Computed values

gaseous IrOCl2⁻, triplet, anion of: dichlorooxoiridium by ωB97X-D3(BJ) -> charge on the Ir atom from Hirshfeld population analysis (HPA) 0.09 e, charge on the O atom from Hirshfeld population analysis (HPA) -0.32 e, net charge on each Cl atom from Hirshfeld population analysis -0.39 e, Hirshfeld spin population on the Ir atom 1.19, Hirshfeld spin population on the O atom 0.68, unpaired spin population on each chlorine from Hirshfeld analysis 0.07
the gas-phase dissociative ionization e⁻ + GeCl2(PH3) → GeCl(PH3) + Cl⁺ + 2 e⁻ by ωB97M-V//ωB97X-D3(BJ) (remark: not checked against measurements) -> thermochemical onset at 0 K 16.93 eV
an O vacancy near the interface of monoclinic HfO2(001) on amorphous SiO2, 1.5 Å into the monoclinic HfO2 from interface 1, at a site bonded to 3 Hf by HSE (remark: one site in one model; this method missed its lab check) -> (+1/0) charge transition level above the a-SiO2 VBM 4.53 eV, separation between the amorphous SiO2 conduction-band edge and the +1/0 trap level, E_C − E_t 2.94 eV, 0/-1 transition energy with respect to the valence-band top of monoclinic HfO2 5.43 eV, E_C(m-HfO2) − E(0/-1) 0.25 eV, (0/-1) charge transition level above the a-SiO2 VBM 5.98 eV, separation between the amorphous SiO2 conduction-band edge and the 0/-1 trap level, E_C − E_t 1.49 eV
LiTaO3 [R3c], LiNbO3 structure, under uniaxial tensile stress along [10-10] by r²SCAN -> stored elastic energy at 1% elongation 0.6 meV/atom, stored elastic energy at 2.5% elongation 3.9 meV/atom, stored elastic energy at 5% elongation 15.2 meV/atom, stored elastic energy at 7.5% elongation 32.6 meV/atom, stored elastic energy at 8.8% elongation 42.8 meV/atom, stored elastic energy at 9.5% elongation 49.2 meV/atom